First-principles data

Formula  Symmetry  System  Theory  Remark  WF [eV]
Ag2In  Cmcm, no. 63  (0 0 1) face, 7.2 Å thin film  r2SCAN+SOC  -  4.33
Mg3Y3IrPt2  P-62m  (10-10) surface, 12.6 Å film  LDA  -  2.70
Ni3Sb2As2  P2_1/c, no. 14  (0 1 0) face, 12.7 Å thin film  PBEsol  -  4.71
U2N3  P-3m1  (0001) surface, 11.3 Å film  PBEsol+SOC  -  4.05
BaSrRhO3  C2/m  (100) surface, 19.6 Å film  PBEsol  -  2.20
Mg4YCu2  R-3m  (10-11) surface, 8.1 Å film  HSE06  -  3.66
Y3NiSn5  P-62m, no. 189  (10-10) face, 13.3 Å thin film  r2SCAN+rVV10  -  3.34
MoSi2-type Ti2Pd  I4/mmm  (101) surface, 11.8 Å film  HSE06  -  3.18
Rb4Hg2O  C2/m, no. 12  (0 1 0) face, 10.6 Å thin film  r2SCAN+D3(BJ)-ATM  -  1.93
Mg6AuGa  -  thin (100)-oriented layer, approximately 7 Å in thickness, {110}-oriented in the parent tetragonal frame, lithium in place of the outermost magnesium  r2SCAN  -  3.27
Ti2WB2  -  thin (100)-oriented layer, ca. 9 Å thick, in the ordered crystal's own setting  SG4  -  3.78
GeSeTe  P3m1  sheet, 4 layers  r2SCAN+rVV10  doubtful  5.34